Simulation summary

initially bare α-Al2O3(1-102), after adsorbing 6.6 HF per nm², 1.22 nm² cell | RPBE//r²SCAN+rVV10 | shift of the vacuum level from the unmodified surface (against the potential deep in the slab) 2.03 eV
HF/GeO2(110) (rutile, 1.9 molecules nm⁻² adsorbed on the clean surface), lateral cell area of 1.07 nm² | HSE06//r²SCAN+rVV10 (remark: sensitive to the slab's thickness) | shift of the vacuum level from the unmodified surface (against the potential deep in the slab) -0.23 eV
clean (100) surface of MgO following HBr adsorption to a coverage of 8.5 molecules/nm², lateral cell area of 1.41 nm² | rev-vdW-DF2//r²SCAN+rVV10 (remark: a rebuilt layer, which a real surface needn't reach) | shift of the vacuum level from the unmodified surface (against the potential deep in the slab) 1.97 eV
HBr/TiO2(110) (rutile, 5.2 molecules nm⁻² adsorbed on the clean surface), lateral cell area of 1.15 nm² | rev-vdW-DF2//r²SCAN+rVV10 (remark: a rebuilt layer, which a real surface needn't reach; sensitive to the slab's thickness) | shift of the vacuum level from the unmodified surface (against the potential deep in the slab) 0.45 eV
a rearranged form of fluorinated hexagonal La2O3(0001), with F, after adsorbing 3.3 HF per nm², 1.20 nm² cell | HSE06//r²SCAN+rVV10 (remark: a rebuilt layer, which a real surface needn't reach) | shift of the vacuum level from the unmodified surface (against the potential deep in the slab) -0.15 eV
a rearranged form of amorphous Si3N4 with F and NH, after replacing 1.7 N per nm² by 3 F each, 1.16 nm² cell | r²SCAN+rVV10 (remark: a rebuilt layer, which a real surface needn't reach; one patch of a glass that a learned potential made) | shift of the vacuum level from the unmodified surface (against the potential deep in the slab) 0.57 eV
hydroxylated cubic bixbyite Y2O3(111) (initial bridging OH density 3.1 nm⁻²) at an adsorbed HCl coverage of 1.0 nm⁻², lateral cell area of 1.94 nm² | RPBE//r²SCAN+rVV10 (remark: a rebuilt layer, which a real surface needn't reach) | shift of the vacuum level from the unmodified surface (against the potential deep in the slab) 0.31 eV
initially bare α-quartz SiO2(0001), closed by siloxane bridges, after adsorbing 4.9 HF per nm², 1.44 nm² cell | r²SCAN+rVV10 (remark: a rebuilt layer, which a real surface needn't reach) | shift of the vacuum level from the unmodified surface (against the potential deep in the slab) -0.02 eV
otherwise clean (10-10) surface of wurtzite ZnO at an adsorbed hydrogen coverage of 6.0 atoms nm⁻², lateral cell area of 1.34 nm² | RPBE//r²SCAN+rVV10 | shift of the vacuum level from the unmodified surface (against the potential deep in the slab) 0.43 eV
clean (110) surface of GaAs following HCl adsorption to a coverage of 0.7 molecules/nm², lateral cell area of 1.35 nm² | rev-vdW-DF2//r²SCAN+rVV10 (remark: r2SCAN+rVV10 missed its lab check on level shifts) | shift of the vacuum level from the unmodified surface (against the potential deep in the slab) 0.24 eV
I-covered Ge(100) at 6.3 I atoms/nm², starting from the clean p(2×2) buckled-dimer surface, lateral cell area of 1.28 nm² | rev-vdW-DF2//r²SCAN+rVV10 (remark: r2SCAN+rVV10 missed its lab check on level shifts) | shift of the vacuum level from the unmodified surface (against the potential deep in the slab) 0.66 eV
diamond(100)-(2×1), with one H on each dimer atom, after replacing 1.0 H per nm² by F, lateral cell area of 1.01 nm² | rev-vdW-DF2//r²SCAN+rVV10 (remark: r2SCAN+rVV10 missed its lab check on level shifts) | shift of the vacuum level from the unmodified surface (against the potential deep in the slab) 0.29 eV